Calculated properties

When orthorhombic MnFe [Cmmm] (under biaxial strain of +2.4% in the (010) plane) is calculated with MEAM (force field), the energy relative to the unstrained cell is 4.001 meV/atom and the mean in-plane stress, positive in tension is 1.828 GPa.
We ran PBEsol on tetragonal CaCrNiAs₂ [I4̄m2] (spiral magnetic structure, 120° turn angle) and found that its lattice constant a is 3.896 Å, its lattice constant c is 11.16 Å, its density is 5.895 g/cm³ and its mean distance to the nearest neighbour is 2.503 Å.
When cubic Mo₆IrRh [Pm3̄] is calculated with HISS+SOC, the volume is 14.9 Å³ per atom.
We ran MACE-MPA-0 (machine-learned potential) on tetragonal Ni₃Pt₄Cu [P4/mmm] and found that its volume is 13.5 Å³ per atom.
We ran r2SCAN on tetragonal ZrAgPb [I4/mmm] and found that its volume is 22.2 Å³ per atom.
When tetragonal indium germanate (In₂Ge₂O₇) [P4₃2₁2] (in the unit cell of Y₂Ge₂O₇) is calculated with r2SCAN, the static dielectric constant is 14.4.
When rhombohedral Cs₃TlF₄ [R3m] is calculated with PBEsol, the formation energy is -2.41 eV per atom.
We ran LDA on triclinic HgGaAlSe₃Te [P1] and found that its theoretical smallest direct gap is 1.017 eV.
When a free-standing 2D crystal of HfZrTaS₆ (ε_biax = -1.2% in plane) is calculated with LDA (remark: doubtful), the work function is 5.54 eV.
We ran HISS on triclinic C₂H₆N₁₀S₂ [P1̄] and found that its theoretical band gap is 3.74 eV.
When monoclinic FeGaI₆ [Cm] (at 1 gigapascals) is calculated with r2SCAN+D3(BJ), the largest spin moment on one atom is 3.663 μB.
We ran r2SCAN on monoclinic TaNb₂MoC₄ [Cm] (shear strain of +3.6% between the [100] and [010] directions) and found that its mean distance to the nearest neighbour is 2.177 Å, its shortest distance from Nb to its first shell of neighbours is 2.171 Å and its longest distance from Nb to its first shell of neighbours is 2.331 Å.